LDA run on 16-formula-unit cell of α-PbO2-phase TiO2 containing 1 Gd and 1 Ta in place of Ti atoms, most stable configuration found, fully relaxed cell (remark: the same calculation in r2SCAN+rVV10 missed its lab check; the rutile cell can't hold a distortion that may lower it; the α-PbO2-type cell is partly reconstructed; these methods wrongly put other TiO2 phases below rutile; the α-PbO2-type cell's phonons weren't tested) finished: relative energy (rutile = 0) = -61.1 meV per formula unit
PBEsol run on 16-formula-unit cell of brookite TiO2 with 1 Ce substituted for Ti, fully relaxed (remark: the same calculation in r2SCAN+rVV10 missed its lab check; the rutile cell can't hold a distortion that may lower it; these methods wrongly put other TiO2 phases below rutile; the brookite cell's phonons weren't tested) finished: relative energy (rutile = 0) = -51.6 meV per formula unit